Q: What does LDA give for TaRuCo2 (P4/mmm)?
A: The cell volume per atom is 12.2 A^3/atom.

Q: What does MACE-MPA-0 (machine-learned potential) give for ordered AgTa0.5Nb0.5O3 (R3) (under biaxial strain of +1% in the (0001) plane)?
A: The cell volume per atom is 12.8 A^3/atom.